{"formula": "regular network Al-O bond near the interface of a-SiO2 with an a-Al2O3 overlayer", "case": "0.6 Å into the amorphous Al2O3 from interface 1, total charge 0, reaction: among the atoms of Al-O + HF, a step that breaks Al-O, Al-O, Al-F and O-H and forms Al-F, Al-F, O-H and O-H", "xc": "DFT-r2SCAN", "remark": "one path at one site in one model; a more direct path may be much lower; not checked against measurements", "apparent reaction barrier measured from the isolated neutral site and gaseous HF [eV]": 1.38}